Computed values

Crystal; Symmetry; Case; Theory; Remark; Result
amorphous Al2O3 surface with an OH density of 7.2 nm⁻²; -; "reaction O-H* + Si2Cl6 → O-Si(SiCl3)Cl2* + HCl (first ligand exchange; SiCl3 = trichlorosilyl), 1.11 nm² simulation cell"; r2SCAN+rVV10; "one patch of a glass that a learned potential made; other bonds change too"; "zero-point energy correction to the activation energy from the adsorbed state -0.08 eV; zero-point vibrational contribution to the energy of the activated complex, relative to the separated reactants -0.02 eV; zero-point energy correction to the adsorption energy before reaction 0.06 eV; zero-point energy correction to the reaction energy from the separated reactants to the separated products -0.09 eV"
reaction Ir(MeCp)(cod)* → Ir(MeCp)* + cod* on Ir(111) precovered with 5.6 NH per nm²; -; 1.61 nm² cell, cod: 1,5-cyclooctadiene; harmonic transition-state theory on RPBE//rev-vdW-DF2; "the layer has a lower arrangement that the search missed; the search may have missed a lower arrangement of the layer; the path may rise further; only an estimate, as no saddle converged; may be too fast, as any rise to the separated fragments isn't counted; the reactant is unbound in this method, so this means little"; "log10 of the rate constant of the forward reaction in s⁻¹ at 200 °C -12.6; log10 of the rate constant of the forward reaction in s⁻¹ at 300 °C -8.0; log10 of the rate constant of the forward reaction in s⁻¹ at 400 °C -4.7"
baddeleyite-type HfO2; -; Cu–Sc complex (Cu_{i}–Sc_{Hf}), ground-state structure at each charge state q; r²SCAN; "the supercell may bias an open shell's anisotropy; not checked against measurements"; "min eig(Pij), elastic dipole tensor, q = +1, EF − E_VBM = 0 (positive for expansion) 1.0 eV; P2 (principal elastic dipole components ordered P1 ≤ P2 ≤ P3, positive = expansive), q = +1, EF = E_VBM 6.8 eV; highest elastic dipole principal value for the defect with charge +1, Fermi level at the top of the valence band (expansion positive) 11.6 eV"
clean Ru(0001) surface; -; "band of the skeletal bend at C bonded to O and W (mixed with the skeletal bend at C bonded to O, two Ru and W; skeletal bend at W bonded to five C and four Ru; the lower in wavenumber of 2 such; 2 modes per cell) at the reacting site before the step W(CO)5* → W(CO)4* + CO* (earlier: W(CO)6 dissociates at its bond to CO), slab model with a cell area of 1.0 nm²"; GGA-PBEsol; such values missed their lab check in r2SCAN+rVV10; harmonic vibrational frequency (intensity-weighted average) 363 1/cm
β-Si3N4(0001) functionalized with 6.0 NH2 and 6.0 NH per square nanometer; -; "reaction N-SiH(NH2)(NMe2)* + NH3 → N-SiH(NH2)2* + HNMe2 (co-reactant's ligand exchange; following N-H* + SiH(NMe2)3 → N-SiH(NMe2)2* + HNMe2 and then N-SiH(NMe2)2* + NH3 → N-SiH(NH2)(NMe2)* + HNMe2; the grafted Si is bonded to one NH of the surface), computational cell spanning 1.50 nm^2"; transition-state theory on rev-vdW-DF2//r2SCAN+rVV10; r2SCAN+rVV10 missed its lab check on barriers; "lg(r/s⁻¹) per vacant site for reaction from the gas phase at 100 °C and 1 Torr -11.6; lg(r/s⁻¹) per vacant site for reaction from the gas phase at 200 °C and 1 Torr -8.8; lg(r/s⁻¹) per vacant site for reaction from the gas phase at 300 °C and 1 Torr -7.0; lg(r/s⁻¹) per vacant site for reaction from the gas phase at 400 °C and 1 Torr -5.6; lg(k/s⁻¹) for passage over the barrier from the adsorbed state at 100 °C -6.0; lg(k/s⁻¹) for passage over the barrier from the adsorbed state at 200 °C -2.4"
C1 Zr1; Fm-3m, No. 225; Ti in solid solution, chemical-potential range limited by precipitation of the pure elements or by vacancies forming spontaneously, without other compounds as competing phases; RPBE on r2SCAN geometries; not checked against measurements; "Q_int (equilibrium, Zr-rich, from the most stable site) 8.10 eV; Q_int (equilibrium, C-rich, from the most stable site) 8.98 eV"
trisilylamine adsorbed on Si(100)-(2×1), with one F on each dimer atom; -; coverage 0.85 per nm², reacted: split into Si3NH8F (with F from the surface, unbound) and H (on Si), 1 Si-H bond opened; RPBE-D3//r2SCAN+rVV10; "not checked against measurements; other products may be lower"; reactive adsorption energy from the gas (negative if exothermic) -0.97 eV
substitutional bismuth on an titanium site in a-Ti35Al15N50; -; site-averaged; PBEsol on r2SCAN geometries; "not checked against measurements; a learned potential made the glass; some hops don't start from their lowest state; only 1 site gave a value; sites were chosen for an easy hop of the host's atom"; migration barrier into a neighboring Ti vacancy 0.09 eV
InGaZnO4 (R3m) with As on 11.1% of the Zn sites (1.4×10²¹ cm⁻³); -; crystal with Ga and Zn in separate layers, periodic array of neutral dopants, at the undoped r2SCAN lattice, site symmetry 1, no spin-orbit coupling; HSE06 on r2SCAN geometries; "not checked against measurements; another form is close in energy, and other methods may prefer it"; Fermi level referenced to the CBM in the charged, jellium-compensated undoped cell with as many conduction electrons 1.374 eV
clean germanium (111) surface with a 2×2 array of adatoms; -; "reaction BCl3(g) → BCl2* + Cl* (dissociative adsorption; BCl2 goes to the Ge rest atom and Cl to the Ge adatom) at an adatom and the nearest rest atom (bare Ge and bare Ge), 1.66 nm² simulation cell"; r2SCAN+rVV10; -; "zero-point energy correction to the activation energy from the adsorbed state -0.01 eV; zero-point vibrational contribution to the energy of the activated complex, relative to the separated reactants 0.00 eV; zero-point energy correction to the adsorption energy before reaction 0.01 eV; ZPE contribution to the overall reaction energy, from the separated reactants to the product 0.02 eV"
Ga1 In1 O4 Zn1; P2/m, No. 10; vacancy–Al complex (V_{Ga}–Al_{Zn}), no cation disorder, net spin moment per supercell 1 μB in charge state +1 and 0 μB in charge state 0; r²SCAN; "one charge is never the lowest (negative U); the spin is unsure; such barriers missed their lab check, and real ones can be far lower"; electron capture barrier Eb (classical, CCD, initial charge state q = +1) 0.01 eV
indium zinc oxide (amorphous, 1 In per 2 Zn); -; O atom (bonded to 2 In and 2 Zn at 1.95 to 2.39 Å), sample 6, generated by quenching, no defect introduced; r²SCAN; "such values missed their lab check; a learned potential made the glass"; "NQCC C_Q for ¹⁷O 2.65 MHz; ηQ 0.70"
interstitial oxygen in amorphous indium gallium zinc oxide (In:Ga:Zn = 4:1:1); -; site-averaged; r2SCAN + transition-state theory; "a learned potential made the glass; not checked against measurements; it may sooner change its charge at most sites; a lower hop is often missed"; "log₁₀ of the minimum-barrier O–O bond-hopping rate to another pair of O (per s), charge 0, at 100 °C 0.3; log₁₀ of the minimum-barrier O–O bond-hopping rate to another pair of O (per s), charge 0, at 250 °C 4.0; log₁₀ of the minimum-barrier O–O bond-hopping rate to another pair of O (per s), charge 0, at 400 °C 6.0"
a shorted capacitor of wurtzite Al0.67Sc0.33N (0001) between Mo(110) electrodes; -; 8 cation planes thick, ordered alloy with zigzag chains of the rarer cation, bcc Mo strained to fit the film, abrupt single-domain model, with Nb in place of the metal of the electrode's first plane at its top interface; TASK on r2SCAN+rVV10 geometries; not checked against measurements; change in mean electron barrier of both interfaces on polarization reversal (Pup − P_down) 0.17 eV
BaTiO3–BaZrO3 perovskite superlattice with (001) orientation; -; 2 and 2 cation planes in turn, stress-free, space group Pnc2; r2SCAN+rVV10; not checked against measurements; "average Ba–ligand bond length 2.903 Å; shortest Ba bond length 2.763 Å; ECoN(Ba) 11.8; maximum Ba displacement from the ideal position 0.18 Å; average Ti–ligand bond length 1.908 Å; shortest Ti bond length 1.840 Å"
InGaZnO4 (space group R3m) with 1.56% Br substitution on the O sublattice (7.7×10²⁰ cm⁻³); -; Ga, Zn in separate layers, ordered array of neutral dopants, site adjacent to 1 Ga and 3 Zn atoms, undoped-host r2SCAN cell, SOC off; r²SCAN; the same calculation in HSE06 missed its lab check; calculated bandgap shift upon doping, measured between the host-like band edges 0.072 eV